tetragonal Sr2MgPd3As4 (P-4m2)
functional: DFT (r2SCAN)
atomic volume: 21 Å3/atom